Calculated properties

Crystal & Space group & System & Method & Remark & Result \\
\hline
cobalt monosilicide & P2₁3 & tantalum-for-cobalt substitution & r2SCAN + defect scattering theory & not checked against measurements; only the initial slope, as a whole at.% may add far less; may not be converged with the cell's size; it's magnetic in only some functionals & dilute-limit defect resistivity per at.% 1170 μΩ cm per at.% \\
wurtzite AlN:Si with 6.25% cation-site substitution and 2.08% of cation sites vacant for charge compensation & - & fully relaxed, single Al₄₄Si₃N₄₈ SQS, single domain & DFT (LDA) & not checked against measurements & elastic constant C11 384 GPa; elastic constant C12 138 GPa; elastic constant C13 108 GPa; elastic constant C33 359 GPa; elastic constant C44 112 GPa \\
low-density amorphous structure of InGaZnO₄ at 4.75 grams per cubic centimetre & - & O atom (bonded to 1 In, 1 Ga and 1 Zn; 3.94 Å from the defect) at an O vacancy holding one H (charge +1; as H on metal; the missing O was bonded to 1 In, 2 Ga and 1 Zn; nearest metals Ga at 1.9 Å, Ga at 2.2 Å, In at 2.3 Å, Zn at 2.5 Å and Ga at 3.0 Å) & LAK on r2SCAN geometries & such values missed their lab check; a learned potential made the glass & ¹⁷O quadrupolar coupling constant C_Q 5.78 MHz \\
Ge(100)-(2×1):H,OH (one of each per dimer, OH at the same end of every dimer in a row) & - & band of the umbrella of CH3 bonded to N (6 modes per cell) at the reacting site after the step O-H* + Hf(NMe2)4 → O-Hf(NMe2)3* + HNMe2, computational cell 1.3 nm² in area & r2SCAN+rVV10 & the product may have lower forms & intensity-weighted mean harmonic frequency 1442 cm^-1; harmonic band position after H → D exchange 1089 cm^-1 \\
unmodified cobalt (0001) & - & ordered monolayer of the thiol C8H18S (R-SH → RS* + ½ H2, R = octyl) & rev-vdW-DF2 & not checked against measurements; a small difference, which magnifies errors & ΔE per added molecule (3.81 → 4.76 molecules/nm², ΔE < 0 favorable) -2.3 eV; ΔE per added molecule (4.76 → 5.44 molecules/nm², ΔE < 0 favorable) -2.5 eV \\
unmodified molybdenum (110) & - & ordered monolayer of the thiol C12H23F3S (R-SH → RS* + ½ H2, R = 12,12,12-trifluorododecyl), packing density 4.77 molecules/nm², 1 per supercell & rev-vdW-DF2 & - & count of tail torsion angles in the gauche state 0 per cell; average number of bonds to the surface 4 per molecule; mean bonding distance between sulfur in the molecule and molybdenum in the surface 2.59 Å \\
gaseous GeMeF2 & - & name: difluoro(methyl)germanium & ωB97M-V//ωB97X-D3(BJ) & - & germanium 4p content of the orbital containing the added electron in the relaxed negative ion 36 %; germanium 4s content of the orbital containing the added electron in the relaxed negative ion 24 %; carbon 2p content of the orbital containing the added electron in the relaxed negative ion 18 %; fluorine 2p content of the orbital containing the added electron in the relaxed negative ion 12 %; fraction of the excess-electron orbital not spanned by the occupied free-atom shells at the anion equilibrium geometry 4 %; rms radius of the added electron's orbital at the anion equilibrium geometry 1.9 Å \\
bare (100) face of TiN & - & reaction [C6H6N]* + RuCp2 → C5H5* + [C6H6N]Ru(C5H5) (RuCp2 = bis(cyclopentadienyl)ruthenium) at a full inhibitor layer of aniline (bound by aniline → C6H6N* + ½ H2; 4.5 per nm²), 1.78 nm² of surface per supercell & r2SCAN+rVV10 & not checked against measurements; from a constrained structure, not a true saddle; its electronic state is in doubt & activation barrier from the adsorbed state 4.84 eV \\
reaction Mo(C6H6)* → Mo* + C6H6* on Mo/N-terminated β-Mo2N(001) & - & - & rev-vdW-DF2 & this method puts whole depositions too far uphill & surface reaction energy ΔE, each adsorbate in its own cell -0.17 eV \\
gaseous SeOF3 & - & name: trifluorooxoselenium & ωB97M-V without VV10//ωB97X-D3(BJ) & - & dipole moment μ 1.44 D \\
Si₅₂N₅₆H₁₆ supercell representing Si-rich amorphous SiN:H with 13 at% H & - & reaction Si-Si + HF → Si-F + H-Si of one molecule with one Si-Si bond, attack on one representative Si center with 1 H, 2 N and 1 Si neighbors, breaking its 2.41 Å bond to Si with 3 N and 1 Si neighbors at 107°, 110° and 111° to that bond & r2SCAN+rVV10 & barely checked against measurements; the glass is a bond-switching model; other bonds change too; probably about 0.2 eV too low, to judge by coupled cluster on molecules & TS energy (relative to the isolated molecule and bare glass) 1.46 eV; reaction barrier measured from the molecule's most stable state beside the bond 1.56 eV \\
quartz (silica) & P3₂21 & vanadium-for-silicon substitution, lowest-energy structure taken separately for each charge & hybrid DFT (HSE06) & the supercell may bias an open shell's anisotropy; not checked against measurements & formation enthalpy change ΔH_f of the defect (q = -1, E_F = E_VBM) at -1.5% hydrostatic volumetric strain 50 meV; formation enthalpy change ΔH_f of the defect (q = -1, E_F = E_VBM) at +1.5% hydrostatic volumetric strain -51 meV; strain-induced shift in formation energy under -2% in-plane biaxial strain on (001), q = -1, E_F = E_VBM 133 meV; strain-induced shift in formation energy under +2% in-plane biaxial strain on (001), q = -1, E_F = E_VBM -151 meV; formation enthalpy change of the defect in charge state -1 with uniaxial loading along [100] to -1% strain, preferred orientation, Fermi energy at the valence-band edge 2 meV; formation enthalpy change of the defect in charge state -1 with uniaxial loading along [100] to +1% strain, preferred orientation, Fermi energy at the valence-band edge -63 meV \\